NbIrPb (space group No. 216)
functional: hybrid DFT (HSE06)
computed band gap: 1.39 eV